Calculated properties

a-InGaZnO4 with OH coverage of 6.9 nm⁻², surface Ga atom (bonded to 5 O; 4.4 Å below the adsorbate-free surface's top heavy atom) beside reacted H2S (split into SH (on Zn) and H (on O)), areal coverage of 0.86 per square nanometer by HSE06 ΔSCF on r²SCAN+rVV10 geometries (remark: its lab check passed, but had no case like this; one small patch, and a learned potential made the glass; the surface is metastable, as it has a lower form; other products may be lower) -> Ga 2p3/2 chemical shift referenced to the substrate's own Ga 2p3/2 line 0.15 eV